DFT results

clean Mo(110) compared with amorphous HfO2 with an OH density of 6.7 nm⁻², initial uptake of MoCl5 after the inhibitor butylphosphonic acid (100 Pa; a layer with a one-molecule gap in each cell wherever it stays), P_prec = 10 Pa
functional: transition-state theory on optB88-vdW//r²SCAN+rVV10 (no better than guessing on published processes)
remark: r2SCAN+rVV10 missed its lab check on sticking probabilities; first steps on ideal surfaces, not a film's selectivity; one patch of a glass that a learned potential made; this approach missed its lab check on selectivity; uptake on HfO2 is rough
log10(R_Mo(110)/R_HfO2) for uptake at 250 °C: 0.0